Simulation summary

| Crystal | Space group | Theory | ΔHf [eV atom⁻¹] |
|---|---|---|---|
| Sc2PbSnO6 | Pmn2_1 | MACE-MPA-0 (machine-learned potential) | -2.53 |